Calculations on tetrakis(dimethylamido)molybdenum adsorbed on a full inhibitor layer of bis(dimethylamino)dimethylsilane (bound by SiMe2(NMe2)2 → SiC4H12N* + C2H6N*; 1.3 per nm²), less one molecule per cell, on bare W(110) (1.48 nm² cell) with optB88-vdW//r2SCAN+rVV10 (remark: not checked against measurements; the inhibitors move aside, over an unknown barrier) yield an E_ads of the molecule (negative = bound) of -2.70 eV.
With rev-vdW-DF2//r2SCAN+rVV10, we obtain for HfCl4 adsorbed on a full inhibitor layer of diethyl sulfide (bound by Et2S → C2H5S* + C2H5*; 2.5 per nm²) on clean Ru(0001) surface (supercell area of 1.57 nm²) (remark: not checked against measurements; the inhibitors move aside, over an unknown barrier) an E_ads of the molecule (negative = bound) of -1.40 eV.
With HSE06-D3(BJ)//r2SCAN+rVV10, we obtain for RuO4 adsorbed on a full inhibitor layer of butylamine (bound by BuNH2 → C4H11N*; 1.7 per nm²) on amorphous Si3N4 with 4.3 NH2 and 4.3 NH per nm² (1.16 nm² cell) (remark: not checked against measurements; one patch of a glass that a learned potential made; the adsorbed precursor is ionized, so this holds only at about one per cell; the slab has a lower form) an E_ads of the molecule (negative = bound) of -1.08 eV.
With r2SCAN+rVV10, we obtain for Mo(CO)6 adsorbed on a full inhibitor layer of methanesulfonic acid (bound by MeSO3H + OH* → CH3SO3* + H2O; 3.4 per nm²) on amorphous SiO2 with 4.1 OH per nm² (1.45 nm² cell) (remark: not checked against measurements; one patch of a glass that a learned potential made; the slab has a lower form) an E_ads of the molecule (negative = bound) of -0.63 eV.
With HSE06-D3(BJ)//r2SCAN+rVV10, we obtain for chlorotrimethylsilane adsorbed on amorphous Al2O3 with 7.2 OH/nm² (supercell area of 1.11 nm²) (remark: not checked against measurements; one patch of a glass that a learned potential made; the slab has a lower form) an E_ads of the molecule (negative = bound) of -0.85 eV.
With optB88-vdW//r2SCAN+rVV10, we obtain for MoO2Cl2 adsorbed on a full inhibitor layer of butylphosphonic acid (bound by BuPO3H2 → PC4H10O3* + ½ H2; 5.9 per nm²) on bare Mo(110) (1.54 nm² cell) (remark: not checked against measurements; the adsorbed precursor is ionized, so this holds only at about one per cell) an E_ads of the molecule (negative = bound) of -0.79 eV.
With optB88-vdW//r2SCAN+rVV10, we obtain for Si3H8 adsorbed on bare Si(100), with buckled dimers (p(2×2)) (1.18 nm² cell) (remark: not checked against measurements) an E_ads of the molecule (negative = bound) of -0.90 eV.
Calculations on tricarbonyl(2,3-dimethylbutadiene)ruthenium adsorbed on a full inhibitor layer of aniline (bound by aniline → C6H6N* + ½ H2; 5.4 per nm²), less one molecule per cell, on clean Cu(111) surface (supercell area of 1.48 nm²) with rev-vdW-DF2//r2SCAN+rVV10 (remark: not checked against measurements) yield an E_ads of the molecule (negative = bound) of -0.44 eV.
Calculations on HfCl4 adsorbed on a full inhibitor layer of hexanethiol (bound by HexSH + OH* → C6H13S* + H2O; 4.2 per nm²) on amorphous HfO2 with 6.7 OH/nm² (supercell area of 1.19 nm²) with HSE06-D3(BJ)//r2SCAN+rVV10 (remark: not checked against measurements; includes a rearrangement of the surface; one patch of a glass that a learned potential made; the adsorbed precursor has a lower state, perhaps behind a barrier) yield an E_ads of the molecule (negative = bound) of -1.15 eV.
Calculations on MoO2Cl2 adsorbed on a full inhibitor layer of ethanol (bound by EtOH + OH* → C2H5O* + H2O; 4.5 per nm²) on hydroxylated monoclinic ZrO2(-111), with 4.5 bridging OH per nm² (1.33 nm² cell) with HSE06-D3(BJ)//r2SCAN+rVV10 (remark: not checked against measurements; includes a rearrangement of the surface) yield an E_ads of the molecule (negative = bound) of -2.08 eV.
With rev-vdW-DF2//r2SCAN+rVV10, we obtain for bis(ethylbenzene)molybdenum adsorbed on a full inhibitor layer of butanal (bound by butanal → C4H7O* + ½ H2; 5.6 per nm²) on bare TiN(100) surface (supercell area of 1.78 nm²) (remark: not checked against measurements; its electronic state is in doubt) an E_ads of the molecule (negative = bound) of -0.58 eV.
With optB88-vdW//r2SCAN+rVV10, we obtain for MoOF4 adsorbed on Cu2O(100) surface bearing 5.6 bridging OH groups per nm², representing the native oxide of copper (supercell area of 1.43 nm²) (remark: not checked against measurements; an electron probably moves on adsorption) an E_ads of the molecule (negative = bound) of -1.52 eV.
Calculations on (benzene)(1,3-cyclohexadiene)ruthenium adsorbed on amorphous Ta2O5 with 4.7 OH per nm² (1.27 nm² cell) with rev-vdW-DF2//r2SCAN+rVV10 (remark: not checked against measurements; one patch of a glass that a learned potential made; the slab has a lower form) yield an E_ads of the molecule (negative = bound) of -1.07 eV.